DFT results

| formula | space group | system | method | remark | result |
|---|---|---|---|---|---|
| cubic elemental silicon | Fd-3m, cubic | tensile loading in the [100] direction, uniaxial stress state | DFT-PBEsol | - | true tensile stress at 27.5% strain 24.7 GPa |
| hexagonal aluminium nitride | P6_3mc, hexagonal | wurtzite-type, uniaxial tension along [0001] superimposed on a constant 8 GPa hydrostatic pressure, other stresses relaxed, stress and strain excluding the hydrostatic preload | RPBE | - | true tensile stress at 1% strain 3.24 GPa; true tensile stress at 2.5% strain 8.34 GPa; true tensile stress at 5% strain 17.1 GPa; true tensile stress at 7.5% strain 25.6 GPa; true tensile stress at 10% strain 33.4 GPa; true tensile stress at 12.5% strain 39.8 GPa |
| cubic elemental ruthenium | Fm-3m, cubic | tensile loading in the [111] direction, uniaxial stress state | DFT-PBEsol | past the first instability in r2SCAN | true tensile stress at 20% strain 54.5 GPa; true tensile stress at 22.5% strain 53.7 GPa; true tensile stress at 25% strain 52.2 GPa |
| trigonal silicon(IV) oxide | P3_121, trigonal | alpha-quartz form, loaded perpendicular to (11-20), transverse cell dimensions held constant | RPBE | - | true tensile stress at 1.2% strain 1.12 GPa; true tensile stress at 2.1% strain 2.16 GPa; true tensile stress at 3% strain 3.37 GPa; true tensile stress at 3.4% strain 4.13 GPa; true tensile stress at 3.8% strain 4.86 GPa; true tensile stress at 4.5% strain 6.34 GPa |